Computed values

r2SCAN meta-GGA predicts that tetragonal GeSbV in I4mm has a volume per atom of 17.1 Å³ per atom.
DFT (PBEsol) gives rhombohedral Al5As2Ga2Sb5 in R3m a volume per atom of 27.1 Å³ per atom.